First-principles data

crystal & symmetry & system & functional & remark & result \\
\hline
SnPtSe4 (tin platinum selenide) & C2/m & -2.4% biaxial strain parallel to (100) & PBE+D3(BJ) & - & unit-cell parameter a 13.07 angstrom; unit-cell edge length b 3.719 angstrom; cell parameter along the c axis 6.420 angstrom; density 7.627 g/cm³; mean nearest-neighbor separation 2.549 angstrom; shortest center-to-vertex distance in the Se coordination polyhedron 2.519 angstrom \\
Ge3Sb2S3Te3 & Cm & +0.75% biaxial strain parallel to (100) & r2SCAN meta-GGA & - & longest center-to-vertex distance in the Te coordination polyhedron 3.380 angstrom; lattice strain perpendicular to the (100) planes -0.491 % \\
LiInTe2 & P3m1 & +1.5% biaxial strain in the (0001) plane & LAK & - & mean atomic volume 35.6 Å³/atom \\
TiSnSSe3 & - & sheet, -1% uniaxial strain along a shortest lattice vector & DFT (PBE) & without LO-TO splitting & ω_max(Γ) 338 cm^-1 \\